DFT results

compound & symmetry & theory & computed band gap [eV] \\
\hline
BiScTe3 & P21/m & r2SCAN+rVV10 & 1.12 \\